{"formula": "Zn7FeGaO10", "sg": "R3m", "xc": "r2SCAN+U", "computed least direct gap [eV]": 1.43}
{"formula": "ZrRuO4", "sg": "P21/c", "xc": "DFT-r2SCAN", "largest atomic moment [μB]": 1.02, "magnetisation [T]": 0.00, "size of the spin polarisation at Fermi level [%]": 0.00, "lead of parallel spins over the best other order [meV per magnetic atom]": -37}
{"formula": "KLiO2", "sg": "Cmme", "xc": "DFT-r2SCAN", "shear modulus [GPa]": 28, "Young's modulus [GPa]": 71}
{"formula": "Si(SeO3)2", "sg": "P63mc", "xc": "DFT-r2SCAN", "density [g/cm³]": 3.88, "energy above competing phases [meV/atom]": 208, "cohesive energy [eV/atom]": 4.24}
{"formula": "Cr2WO6", "sg": "Pbcn", "xc": "r2SCAN+U", "bulk modulus [GPa]": 191}
{"formula": "Zr2VSi", "sg": "P4/n", "xc": "DFT-r2SCAN", "magnetic moment [μB per atom]": 0.00}
{"formula": "Bi2O3", "sg": "P32", "xc": "DD-r2SCANH with spin-orbit coupling", "computed band gap [eV]": 4.12, "experiment": "Bi2O3 (α, monoclinic, P21/c): band gap = 2.85 eV"}
{"formula": "Fe3AlIr2O9", "sg": "P63/mcm", "xc": "DFT-r2SCAN", "remark": "the magnetic order is undecided", "magnetic moment [μB per atom]": 0.33}
{"formula": "MoCr3H4", "sg": "P63/mmc", "xc": "DFT-PBEsol", "bulk modulus [GPa]": 268}
{"formula": "Ti2V5Al", "sg": "P4/mmm", "xc": "DFT-PBEsol", "largest atomic moment [μB]": 0.93, "magnetisation [T]": 0.00, "size of the spin polarisation at Fermi level [%]": 0.00, "lead of parallel spins over the best other order [meV per magnetic atom]": -13}
{"formula": "YRhOsS5", "sg": "C2/m", "xc": "r2SCAN+rVV10", "density [g/cm³]": 6.52, "energy above competing phases [meV/atom]": 150, "cohesive energy [eV/atom]": 5.28}
{"formula": "Ni3Pd11Sb2", "sg": "C2/m", "case": "(20-1) surface plane", "xc": "DFT-r2SCAN", "surface energy [J/m²]": 1.58}
{"formula": "Sn2Ge", "sg": "P-3", "xc": "DFT-r2SCAN", "magnetic moment [μB per atom]": 0.00}
{"formula": "MnTe2", "sg": "P-3m1", "case": "(0001) surface plane", "xc": "r2SCAN+rVV10", "surface energy [J/m²]": 0.23}
{"formula": "Cu12Fe17OsO40", "sg": "C2/m", "xc": "DFT-r2SCAN", "volume [Å³ per atom]": 10.6}
{"formula": "Cr2O3", "sg": "Ia-3", "xc": "r2SCAN+U", "magnetic moment [μB per atom]": 1.20}
{"formula": "FeRuTcO6", "sg": "C2", "xc": "r2SCAN+U", "volume [Å³ per atom]": 10.4}
{"formula": "V2InSn3", "sg": "Cmmm", "xc": "DFT-r2SCAN", "magnetic moment [μB per atom]": 0.00}
{"formula": "CaY2HfSe6", "sg": "C2/m", "xc": "DFT-r2SCAN", "volume [Å³ per atom]": 28.8}
{"formula": "Hf2TiN", "sg": "Immm", "xc": "PBEsol+DMFT at 600 K with a fixed double counting, paramagnetic", "paramagnet's gap by DMFT [eV]": 0.0, "mass enhancement by DMFT": 1.09, "electronic heat capacity coefficient γ by DMFT, per formula unit [mJ/(mol K²)]": 5.3, "largest instantaneous local moment along one axis by DMFT [μB]": 1.54, "paramagnet's largest lasting local moment along one axis by DMFT [μB]": 0.11}
{"formula": "KBa4B3N6", "sg": "Im-3m", "case": "(110) surface", "xc": "DFT-r2SCAN", "remark": "may be polar", "surface energy [J/m²]": 0.94}
{"formula": "K2PtCl6-type Rb2ZrI6", "xc": "DFT-HSE06", "computed band gap [eV]": 2.54}
{"formula": "BiOF", "sg": "Pbcm", "xc": "DFT-r2SCAN", "bulk modulus [GPa]": 60}
{"formula": "Al2Sn2O5", "sg": "P21", "xc": "r2SCAN+rVV10", "density [g/cm³]": 5.30, "energy above competing phases [meV/atom]": 44, "cohesive energy [eV/atom]": 5.66}
{"formula": "CBi", "sg": "P21", "xc": "r2SCAN+rVV10", "density [g/cm³]": 8.48, "energy above competing phases [meV/atom]": 28, "cohesive energy [eV/atom]": 5.10, "states at Fermi level [per eV per atom]": 0.10}
{"formula": "Sc2VTe5", "sg": "C2/m", "xc": "HSE06+D3", "formation energy [eV per atom]": -1.14}
{"formula": "NiRh4Bi5", "sg": "P4/mmm", "xc": "r2SCAN+rVV10", "magnetic moment [μB per atom]": 0.00}
{"formula": "Sr7Cu4Tc6O21", "sg": "P-1", "xc": "r2SCAN+U", "formation energy [eV per atom]": -2.21}
{"formula": "Y2Si5", "sg": "R-3m", "xc": "DFT-r2SCAN", "density [g/cm³]": 3.84, "energy above competing phases [meV/atom]": 132, "cohesive energy [eV/atom]": 4.93, "states at Fermi level [per eV per atom]": 0.45}
{"formula": "BaPoO3", "sg": "Imma", "xc": "DFT-HSE06", "computed band gap [eV]": 0.34}
{"formula": "Ti5N4", "sg": "I4/m", "case": "spin-paired calculation", "xc": "DFT-r2SCAN", "formation energy [eV per atom]": -1.81}
{"formula": "Ag2Zn2SiO5", "sg": "P21", "xc": "DFT-r2SCAN", "formation energy [eV per atom]": -1.58}